Simulation summary

Formula; Space group; measured; Theory; Remark; Formation energy per atom [eV per atom]
double perovskite Ba2ErSbO6; -; -; MACE-MPA-0 (machine-learned potential); -; -2.9
rhombohedral tin(II) iodide (SnI2); R-3m, rhombohedral; SnI2 (monoclinic, C2/m): formation enthalpy -144 kJ/mol; LDA; -; -0.8
PtAu; R-3m; -; r2SCAN; -; 0.0
δ′-NbN; P63/mmc; NbN (phase not stated): formation enthalpy -59 kcal/mol (298 K); LDA; -; -1.6
hexagonal HfPdGa; P-6m2, hexagonal; -; r2SCAN; -; -0.7
monoclinic Ca4Si2SeS7; Pm, monoclinic; -; r2SCAN+D3(BJ); doubtful: it includes the strain energy of another functional's geometry; -1.8
tetragonal TiTaAl6; P4/mmm, tetragonal; -; PBEsol; -; -0.4
tetragonal RuSi2; I4/mcm, tetragonal; RuSi2 (phase not stated): formation enthalpy -16 kcal/mol (298 K); LDA; doubtful: it includes the strain energy of another functional's geometry; -0.4
triclinic CuAl7; P-1, triclinic; -; PET-OMAD-S (machine-learned potential); -; 0.0
orthorhombic Mg3CaO4; Pmmm, orthorhombic; -; r2SCAN; -; -3.0
trigonal Ta4Nb5; P-3m1, trigonal; -; MACE-MPA-0 (machine-learned potential); -; 0.0
Sc2AlN3; Immm; -; PET-OMAD-S (machine-learned potential); -; -1.8
hexagonal MnCo5; P-62m, hexagonal; -; PET-OMat-S (machine-learned potential); -; 0.0
GaAlB2AsP3; Pm; -; HSE06; -; -0.2
NbCu2; I4/mmm; -; vdW-DF; -; 0.1
tetragonal TiNi6In; P4/mmm, tetragonal; -; PET-OMat-S (machine-learned potential); -; -0.3